Calculated properties

H5NCl2 (space group Imm2, No. 44) was studied in SevenNet-l3i5+D3(BJ) (machine-learned potential), where its formation energy from the elements equals -0.7 eV per atom. Within r²SCAN, Ag8Pb (space group I4/mmm) is found to have a K0 of 89 GPa. Ca2In (space group P-62m, No. 189) (on the lattice of Sr2In) was studied in HSE12, where its DOS near EF (about ±0.2 eV) equals 0.427 states/eV per atom, its VRH shear modulus G equals 12.11 GPa, its aggregate Young's modulus Y (VRH) equals 26.97 GPa, its C11 equals 29.01 GPa, its C12 equals 5.97 GPa and its C13 equals 4.65 GPa. Sr2OsZnO6 (space group C2/m, No. 12) was studied in GGA-PBEsol, where its cell volume per atom equals 12 A^3/atom. Within GGA-PBEsol, Mg2Hg3ZnS6 (space group P3m1, No. 156) is found to have a cell volume per atom of 23 A^3/atom. RbCuAlF6 (space group P312, No. 149) was studied in GGA-PBEsol, where its cell volume per atom equals 16 A^3/atom. Within HSE06+D3(BJ), C10H6Cl2N2O4 (space group P-1, No. 2) (+2% biaxial strain in the (001) plane) (remark: doubtful: the cell isn't fully relaxed) is found to have a calculated Eg of 2.5 eV. C7H5NO5 (space group P-1, No. 2) (+1.5% biaxial strain in the (001) plane) was studied in r2SCANh, where its calculated Eg equals 3.5 eV. Within SCAN, V6NiPd (space group Pm-3, No. 200) is found to have a calculated Eg of 0.0 eV. Within r²SCAN, MnFe5Pd2 (space group Pmmm) (+2% biaxial strain in the (001) plane) is found to have a net spin moment of 2.4 Bohr magnetons per atom. Within GGA-PBEsol, Cd3Cu3TeS3Se2 (space group Cm, No. 8) is found to have a formation energy from the elements of -0.3 eV per atom. ordered ZrSe0.5S0.5 (space group Ama2, No. 40) was studied in GFN1-xTB (tight binding), where its DOS near EF (about ±0.4 eV) equals 3.600 states/eV per atom and its energy difference ΔE with respect to the Imma ordered configuration equals -6.127 meV per atom. C2H6N10O2 (space group P-1, No. 2) was studied in rVV10, where its lowest Γ-point phonon frequency excluding acoustic modes (imaginary reported as negative) equals 64.55 cm-1. HgGe3C2 (space group P3m1, No. 156) was studied in PET-MAD-S 1.6 (machine-learned potential), where its lowest Γ-point phonon frequency excluding acoustic modes (imaginary reported as negative) equals 57.58 cm-1. PtNi2Pb4 (space group R-3m, No. 166) was studied in SevenNet-l3i5 (machine-learned potential), where its VRH shear modulus G equals 20.37 GPa, its aggregate Young's modulus Y (VRH) equals 56.13 GPa, its C11 equals 95.69 GPa, its C12 equals 60.27 GPa, its C13 equals 67.28 GPa and its C33 equals 111.6 GPa. Within SCAN, Sc3BN4 (space group Imm2, No. 44) is found to have an effective mass of electrons of 0.45 m0.